{"compound": "Tutton salt Tl2Cu(SO4)2·6H2O", "method": "r²SCAN+U", "per-atom electron population of the occupied Tl(6s) states": 2.0, "normalized first moment of the occupied Tl 6s projected density of states about the VBM [eV]": -2.24, "per-atom electron population of the occupied Tl(6p) states": 0.4, "normalized first moment of the occupied Tl 6p projected density of states about the VBM [eV]": -2.95, "per-atom electron population of the occupied Cu(3d) states": 9.2, "normalized first moment of the occupied Cu 3d projected density of states about the VBM [eV]": -3.06}
{"compound": "SrCa5Zn6", "space_group": "Cmmm", "method": "DFT-r2SCAN", "atomic volume [Å^3/atom]": 25}
{"compound": "La3Mg2Al", "space_group": "P4/mmm", "method": "DFT-r2SCAN", "distance between the nearest lanthanum and aluminum atoms [Å]": 3.30, "distance between the nearest lanthanum and magnesium atoms [Å]": 3.43}
{"compound": "V2Co9Al", "space_group": "P4/mmm", "method": "DFT-r2SCAN", "theoretical E_g [eV]": 0.0}
{"compound": "Ta3MoSe2S6", "space_group": "Imm2", "method": "r²SCAN+rVV10", "ΔH_f [eV atom⁻¹]": -1.1}
{"compound": "MgHfCuAu", "space_group": "F-43m", "method": "DFT-r2SCAN", "unscreened Drude plasma frequency ħω_p [eV]": 4.87, "energy of the lowest plasmon mode [eV]": 13.06, "−Re(ε)/Im(ε) at a wavelength of 633 nm": 0.40, "solar absorptance of an opaque sample [%]": 42, "T_vis of a 10 nm film [%]": 43, "mean interband ε″ (800–2500 nm)": 36}
{"compound": "SrCu6Al", "space_group": "Immm", "method": "DFT-r2SCAN", "atomic volume [Å^3/atom]": 16}
{"compound": "Cu2FeO2(BO3) ludwigite", "method": "DFT-HSE06", "largest unsigned sphere-projected magnetic moment among iron sites [Bohr magnetons]": 4.05, "largest unsigned sphere-projected magnetic moment among copper sites [Bohr magnetons]": 0.75, "largest unsigned sphere-projected magnetic moment among oxygen sites [Bohr magnetons]": 0.12}